WC predicts that AlLiS2 (P-4m2) has a volume per atom of 19.4 Å3/atom.